{"formula": "an O vacancy in amorphous In-Zn oxide (In:Zn = 5:1)", "case": "174-atom sample no. 1", "xc": "HSE06 (relaxed in HSE06) + transition-state theory with r2SCAN prefactors", "remark": "a learned potential made the glass; not checked against measurements", "log10 of the defect's diffusivity in cm²/s (charge +2, at 100 °C)": -18.0, "log10 of the defect's diffusivity in cm²/s (charge +2, at 200 °C)": -14.7, "log10 of the defect's diffusivity in cm²/s (charge +2, at 300 °C)": -12.4, "log10 of the defect's diffusivity in cm²/s (charge +2, at 400 °C)": -10.9}
{"formula": "CH₃CH(CH₃)CH₃(ads) → CH₃CH(CH₂)CH₃(ads) + H(ads) on CoAl(110) with mixed Al/Co termination", "xc": "rev-vdW-DF2", "C-H distance in the transition state (breaking bond) [Å]": 1.57, "magnitude of the transition state's imaginary frequency (rigid slab) [cm-1]": 940, "net Bader charge on the adsorbate in the transition state [e]": -0.26, "zero-point correction to the forward barrier [eV]": -0.13}
{"formula": "bare Ru(0001)", "case": "reaction Hf(NMe2)4 → Hf(NMe2)3* + NMe2* (Hf(NMe2)4 = tetrakis(dimethylamido)hafnium) at a full inhibitor layer of butanethiol (bound by BuSH → C4H9S* + ½ H2; 5.7 per nm²), 1.57 nm² cell", "xc": "r2SCAN+rVV10", "remark": "not checked against measurements; a surface atom is drawn up, over an unknown barrier; from a constrained structure, not a true saddle", "transition-state energy (relative to the separated reactants) [eV]": 6.46, "activation barrier (from the adsorbed state) [eV]": 7.04, "shift of the transition-state energy by the inhibitor (inhibited less uninhibited surface, each at its best site) [eV]": 9.66}
{"formula": "an O vacancy near the interface of HfO2 on Si(001)", "case": "5.3 Å into the amorphous HfO2 from interface 1, the upper (001) face of Si against HfO2, at a site bonded to 3 Hf", "xc": "HISS", "remark": "one site in one model; one charge is only metastable; the glass itself may hold the carrier; the defect moves or rebonds away from this site; not converged with the cell's size; a lower structure may be missing; the same calculation in HSE06 missed its lab check", "transition level above valence band of Si (+2/0) [eV]": 2.32}